First-principles data

When a (110)-oriented surface of LiTa3O8 (space group C2/c) is calculated with DFT (r2SCAN), the surface energy γ is 1.01 J m-2.
We ran DFT (r2SCAN) on a (110)-oriented surface of MoRuGe (space group F-43m) and found that its surface energy γ is 2.44 J m-2.